We ran HSE06@PBE on a freestanding sheet of BiSbIBr5 (isotropic in-plane strain of +1.5%) and found that its theoretical minimum direct energy gap is 3.236 eV. When potassium sodium niobate (KNaNb2O6) in R3m, #160 is calculated with HSE03, the theoretical minimum direct energy gap is 3.648 eV. When In3GaP2As2 in P-4m2, #115 is calculated with DFT-HSE06, the theoretical minimum direct energy gap is 0.581 eV. When Cu2InAlO4 in P-3m1, #164 (+3% biaxial strain parallel to (10-10), zero out-of-plane strain) is calculated with PBE+D3+SOC, the theoretical minimum direct energy gap is 1.046 eV. We ran TPSS on BaSrTiPbO6 in Pmm2, #25 (+2.4% biaxial strain parallel to (001), zero out-of-plane strain) and found that its theoretical minimum direct energy gap is 1.478 eV. When Sn3CdO4 in C2/m, #12 is calculated with PBE0, the theoretical minimum direct energy gap is 2.648 eV. We ran HSE06@PBE on hafnon (hafnium silicate) and found that its theoretical minimum direct energy gap is 7.829 eV. We ran DFT-PBEsol on GeBiSb3Te7 in P3m1, #156 and found that its theoretical minimum direct energy gap is 0.145 eV. We ran DFT (LDA) on ordered In0.5Al0.5N in P-4m2, #115 and found that its theoretical minimum direct energy gap is 1.326 eV. Experiment gives In0.5Al0.5N (alloy, wurtzite, P63mc) an optical gap of 2.56 eV (film, sputtered on sapphire, degenerate n-type 10^20-10^21 cm-3, Burstein-Moss shifted). When AlAsO4 in I-4 (-0.8% biaxial strain in the (001) plane) is calculated with DFT-PBEsol, the theoretical minimum direct energy gap is 4.393 eV. We ran GLLB-SC on Na6AsPS4Se4 in P1, #1 (+1% biaxial strain parallel to (001), zero out-of-plane strain) and found that its theoretical minimum direct energy gap is 2.236 eV. When Li9P2N in R-3m, #166 ((10-10) biaxial strain, ε = +3%) is calculated with GW (G0W0 from PBEsol), the theoretical minimum direct energy gap is 2.026 eV.